With r²SCAN, we obtain for an O atom (bonded to 3 Ga; 3.99 Å from the defect) at an O vacancy (charge +2; the missing O was bonded to 3 Ga; nearest metals Ga at 1.9 Å, Ga at 2.1 Å, Ga at 2.4 Å, Ga at 3.1 Å and In at 3.3 Å) in a-InGaO (In:Ga = 1:2) (remark: not checked against measurements; a learned potential made the glass; without the cell's charged background, about 0.2 eV higher per unit of positive charge; with the core hole its sign may differ) an O 1s XPS binding energy shift (initial-state approximation) referenced to the mean of all O sites in the defect-free film of -0.10 eV and an O 1s binding energy shift without final-state effects, relative to the same atom in the absence of the defect of -0.11 eV.
Calculations on an O atom (bonded to 2 Ga and 1 Zn; to 2 Ga and 2 Zn without the defect; 2.56 Å from the defect) at an O vacancy (charge 0; the missing O was bonded to 3 Ga; nearest metals Ga at 1.4 Å, Ga at 1.5 Å, Ga at 2.8 Å, Ga at 3.4 Å and Ga at 3.6 Å) in a-GaZnO (Ga:Zn = 2:1) with r²SCAN (remark: not checked against measurements; a learned potential made the glass; includes a lasting rearrangement of the glass; with the core hole its sign may differ) yield an O 1s XPS binding energy shift (initial-state approximation) referenced to the mean of all O sites in the defect-free film of -0.25 eV and an O 1s binding energy shift without final-state effects, relative to the same atom in the absence of the defect of -0.21 eV.
With r²SCAN, we obtain for an O atom (bonded to 2 Ga and 2 Zn; 2.98 Å from the defect) at an O vacancy holding one H (charge +1; as H on metal; the missing O was bonded to 2 Ga and 1 Zn; nearest metals Ga at 1.8 Å, Zn at 2.0 Å, Ga at 3.1 Å, Ga at 3.5 Å and Zn at 3.6 Å) in amorphous Ga-Zn oxide (Ga:Zn = 1:1) (remark: not checked against measurements; a learned potential made the glass; without the cell's charged background, about 0.2 eV higher per unit of positive charge; with the core hole its sign may differ) an O 1s XPS binding energy shift (initial-state approximation) referenced to the mean of all O sites in the defect-free film of 0.13 eV and an O 1s binding energy shift without final-state effects, relative to the same atom in the absence of the defect of 0.09 eV.
Calculations on an O atom (bonded to 3 In; 3.18 Å from the defect) at interstitial H (charge -1; as a hydroxyl; nearest metals In at 2.6 Å, In at 2.7 Å, In at 2.7 Å, In at 3.0 Å and In at 3.1 Å) in amorphous In-Zn oxide (In:Zn = 5:1) with r²SCAN (remark: not checked against measurements; a learned potential made the glass; it may ionize in a larger cell; metals trap two of the electrons, and in HSE06 such forms are almost never as stable as charge +1; includes a lasting rearrangement of the glass; without the cell's charged background, about 0.2 eV higher per unit of positive charge; with the core hole its sign may differ) yield an O 1s XPS binding energy shift (initial-state approximation) referenced to the mean of all O sites in the defect-free film of 0.20 eV and an O 1s binding energy shift without final-state effects, relative to the same atom in the absence of the defect of 0.12 eV.